DFT results

crystal	symmetry	theory	result
Pd3Mg2P	R-3m, No. 166	r²SCAN	nearest-neighbour Pd–P distance 2.43 Å; nearest-neighbour Mg–Pd distance 2.77 Å
Ag4PdMg5	P4/mmm, No. 123	r²SCAN	nearest-neighbour Mg–Pd distance 2.75 Å; nearest-neighbour Mg–Ag distance 2.86 Å
Li2PbTiO4	Pmn21	r²SCAN	nearest-neighbour Ti–O distance 1.81 Å; nearest-neighbour Li–O distance 1.95 Å; nearest-neighbour Pb–O distance 2.35 Å
CaY2Ir9	R-3m	r²SCAN	nearest-neighbour Ir–Ir distance 2.61 Å; nearest-neighbour Y–Ir distance 3.03 Å; nearest-neighbour Ca–Ir distance 3.05 Å
K3Na3MgBr8	R-3m	r2SCAN+rVV10	nearest-neighbour Mg–Br distance 2.72 Å; nearest-neighbour Na–Br distance 2.96 Å; nearest-neighbour K–Br distance 3.21 Å
Np2ScCs3S6	C2/m, No. 12	r2SCAN+rVV10	nearest-neighbour Sc–S distance 2.65 Å; nearest-neighbour Np–S distance 2.82 Å; nearest-neighbour Cs–S distance 3.43 Å
C10H17N3PbS2	P-1, No. 2	r2SCAN+rVV10	nearest-neighbour N–H distance 1.01 Å; nearest-neighbour H–C distance 1.08 Å; nearest-neighbour C–C distance 1.39 Å; nearest-neighbour C–S distance 1.76 Å; nearest-neighbour N–Pb distance 2.53 Å
NiRbCsI4	P2_1/m, No. 11	r2SCAN+U+rVV10	nearest-neighbour Ni–I distance 2.58 Å; nearest-neighbour Rb–I distance 3.68 Å; nearest-neighbour Cs–I distance 3.86 Å
C20H26N4NiO8	P-1, No. 2	r2SCAN+rVV10	nearest-neighbour H–O distance 0.99 Å; nearest-neighbour H–C distance 1.08 Å; nearest-neighbour C–O distance 1.24 Å; nearest-neighbour N–C distance 1.30 Å; nearest-neighbour C–C distance 1.38 Å; nearest-neighbour Ni–O distance 1.83 Å
Zn2RhNi2	C2/m, No. 12	r²SCAN	nearest-neighbour Ni–Zn distance 2.52 Å; nearest-neighbour Ni–Rh distance 2.55 Å
CuRh9Ni2	P4/mmm, No. 123	r²SCAN	nearest-neighbour Ni–Rh distance 2.62 Å; nearest-neighbour Rh–Rh distance 2.64 Å; nearest-neighbour Rh–Cu distance 2.65 Å
PuCe4N5	I4/mmm, No. 139	r²SCAN	nearest-neighbour Ce–N distance 2.50 Å; nearest-neighbour Pu–N distance 2.51 Å
Cu4Ni2Sr3P6	Immm, No. 71	r²SCAN	nearest-neighbour Ni–P distance 2.29 Å; nearest-neighbour P–P distance 2.29 Å; nearest-neighbour Cu–P distance 2.31 Å; nearest-neighbour Sr–P distance 3.16 Å
BiRb2F7	C2/c, No. 15	r²SCAN	nearest-neighbour Bi–F distance 2.05 Å; nearest-neighbour Rb–F distance 2.78 Å
Hf5N4	I4/m	r²SCAN	nearest-neighbour Hf–N distance 2.20 Å
FeLaGe2	P-1, No. 2	r²SCAN	nearest-neighbour Fe–Ge distance 2.40 Å; nearest-neighbour La–Fe distance 3.18 Å
MgRb6Br8	Fm-3m, No. 225	r2SCAN+rVV10	nearest-neighbour Mg–Br distance 2.74 Å; nearest-neighbour Rb–Br distance 3.37 Å
C26H39Cl2N2O4Sc	C2, No. 5	r2SCAN+rVV10	nearest-neighbour H–C distance 1.08 Å; nearest-neighbour N–C distance 1.29 Å; nearest-neighbour C–O distance 1.34 Å; nearest-neighbour C–C distance 1.39 Å; nearest-neighbour Sc–C distance 2.27 Å; nearest-neighbour Sc–Cl distance 2.45 Å
Sc4CBi2N	P-3m1, No. 164	r²SCAN	nearest-neighbour Sc–N distance 2.27 Å; nearest-neighbour Sc–C distance 2.30 Å; nearest-neighbour Sc–Bi distance 3.14 Å
Ir5Ta4	I4/mmm, No. 139	r²SCAN	nearest-neighbour Ta–Ir distance 2.67 Å
CH4N4O2	Fdd2, No. 43	r2SCAN+rVV10	nearest-neighbour H–N distance 1.01 Å; nearest-neighbour O–N distance 1.24 Å; nearest-neighbour C–N distance 1.33 Å; nearest-neighbour N–N distance 1.33 Å
V5LiCl12	C2/m, No. 12	r2SCAN+U+rVV10	nearest-neighbour V–Cl distance 2.43 Å; nearest-neighbour Li–Cl distance 2.52 Å
CuS2O8	C2/m, No. 12	r2SCAN+rVV10	nearest-neighbour S–O distance 1.43 Å; nearest-neighbour Cu–O distance 1.88 Å
VCa3I8	R-3m, No. 166	r2SCAN+U+rVV10	nearest-neighbour V–I distance 2.92 Å; nearest-neighbour Ca–I distance 3.10 Å
BaSn2Bi	Cm	r2SCAN+rVV10	nearest-neighbour Sn–Sn distance 2.96 Å; nearest-neighbour Sn–Bi distance 3.24 Å; nearest-neighbour Ba–Sn distance 3.53 Å; nearest-neighbour Ba–Bi distance 3.58 Å
Ru4Nb5Ta	C2/m, No. 12	r²SCAN	nearest-neighbour Nb–Ru distance 2.72 Å; nearest-neighbour Nb–Nb distance 2.73 Å; nearest-neighbour Ta–Ru distance 2.74 Å
CaAu2Zn	R-3m	r²SCAN	nearest-neighbour Au–Zn distance 2.67 Å; nearest-neighbour Ca–Au distance 3.09 Å
Cm3Si6N11	P4bm, No. 100	r²SCAN	nearest-neighbour Si–N distance 1.68 Å; d_NN(Cm–N) 2.43 Å
Sc3ZrC2S2	P3m1	r²SCAN	nearest-neighbour Sc–C distance 2.31 Å; nearest-neighbour Zr–C distance 2.32 Å; nearest-neighbour Sc–S distance 2.63 Å; nearest-neighbour Zr–S distance 2.67 Å
RhNiO4	I4_1md, No. 109	r2SCAN+U	nearest-neighbour Ni–O distance 1.89 Å; nearest-neighbour Rh–O distance 1.90 Å
TlKF4	P3_1, No. 144	r²SCAN	nearest-neighbour Tl–F distance 2.10 Å; nearest-neighbour K–F distance 2.55 Å
Co4MnGe6	I-42m, No. 121	r²SCAN	nearest-neighbour Co–Ge distance 2.27 Å; nearest-neighbour Mn–Co distance 2.81 Å